Computed values

[r2SCAN-D4/SMD//B3LYP-D4] H₃O⁺-mediated Si–O bond hydrolysis in Si(OH)₂F–OSi(OH)₃ (SiO₂ cluster model) in aqueous solution, 2 extra explicit H2O, [etchant] = 1 M, associative pathway (remark: this method missed its lab check; probably too high, as the hydronium must stay beside the bond): effective activation Gibbs energy at 25 °C (maximum rise above the lowest preceding minimum, reactants included) = 77.5 kJ/mol, log10 of the per-bond transition state theory rate in s⁻¹ at 25 °C in 1 M etchant = -0.8